Calculated properties

Experimentally, KNbO3 (perovskite, Amm2) has a bulk modulus of 138 GPa. When rhombohedral KNbO3 is calculated with PBE, the bulk modulus K is 99 GPa.
When trigonal Pt4SSe4Te3 in P3m1 (+1.5% biaxial strain in the (0001) plane) is calculated with LDA+SOC (remark: doubtful: the average over energy may be far from the value at the Fermi level itself, and can even change the other way), the average DOS within approximately ±0.4 eV of the Fermi level is 0.342 states/eV per atom.
We ran PBE on rhombohedral IrCo3GeSi3 in R3 (remark: doubtful) and found that its Voigt–Reuss–Hill shear modulus is 88.22 GPa, its Young's modulus E in the Hill approximation is 232.0 GPa, its C11 is 320.7 GPa, its C12 is 150.5 GPa, its C13 is 144.8 GPa and its C33 is 363.0 GPa.
When 1T-HfS2 in P-3m1 (+2% biaxial strain in the (0001) plane) is calculated with r2SCAN, the computed lowest direct band-gap energy E_dir is 1.734 eV.